crystal	space group	system	functional	remark	result
Pt$_3$Cu$_4$	R3	Co dopant on a Cu site ($\mathrm{Co_{Cu}}$) (site 1 of 2), sublattice concentration 1/16	SOGGA	-	electronic density of states near the Fermi level (within about 0.4 eV) 0.762 states/eV per atom; spin polarisation near the Fermi level -12.94 %; total magnetization of the cell 2.651 μB; largest local spin magnetic moment μ$_{spin}$ 1.750 μB
CdBi$_2$	I4$_1$22	Ga dopant on a Cd site ($\mathrm{Ga_{Cd}}$), sublattice concentration 1/8	PBEsol	-	electronic density of states near the Fermi level (within about 0.4 eV) 0.229 states/eV per atom
ZrTiSe2Te2	P3m1	-	rev-vdW-DF2	-	electronic density of states near the Fermi level (within about 0.4 eV) 0.425 states/eV per atom
HfZrTi$_3$N$_5$	I4mm	C dopant on a N site ($\mathrm{C_{N}}$) (next to 1 Hf, 4 Ti and 1 Zr), x_C = 10%	r²SCAN+SOC	-	electronic density of states near the Fermi level (within about 0.4 eV) 0.386 states/eV per atom
Ta$_2$Ru	P$\bar{3}$m1	-	HISS	-	electronic density of states near the Fermi level (within about 0.4 eV) 0.248 states/eV per atom
Y$_6$Se$_2$S$_3$	C2/m	-	vdW-DF	-	electronic density of states near the Fermi level (within about 0.4 eV) 0.613 states/eV per atom
MgIr$_4$NiGa$_2$	P4/mmm	neutral Ir on the Ni site ($\mathrm{Ir_{Ni}}$), 32-atom supercell	r2SCAN	-	electronic density of states near the Fermi level (within about 0.4 eV) 0.431 states/eV per atom; spin polarisation near the Fermi level -23.58 %; total magnetization of the cell 6.489 μB; largest local spin magnetic moment μ$_{spin}$ 1.154 μB
Zr$_5$Zn$_2$Sn	Fmmm	-	PBEsol	-	electronic density of states near the Fermi level (within about 0.4 eV) 1.338 states/eV per atom
Mo$_3$Ge$_2$Si$_4$	I4/mmm	Bi dopant on a Ge site ($\mathrm{Bi_{Ge}}$), x_Bi = 10%	SG4	-	electronic density of states near the Fermi level (within about 0.4 eV) 0.186 states/eV per atom
FeSi2	P4/mmm	Re substituting for Si, 1 in 16	PBEsol	-	electronic density of states near the Fermi level (within about 0.4 eV) 0.483 states/eV per atom
gamma titanium aluminide	-	Ni dopant on an Al site ($\mathrm{Ni_{Al}}$), sublattice concentration 1/16	LDA	-	electronic density of states near the Fermi level (within about 0.4 eV) 0.945 states/eV per atom
Sn$_3$Ge$_2$Se$_{10}$	P$\bar{3}$m1	neutral Se vacancy defect ($\mathrm{Vac_{Se}}$) (site 1 of 5), 45-atom supercell	r²SCAN+rVV10	doubtful: it relaxed to a cell whose proportions differ from the given one's by over 8%	electronic density of states near the Fermi level (within about 0.4 eV) 0.199 states/eV per atom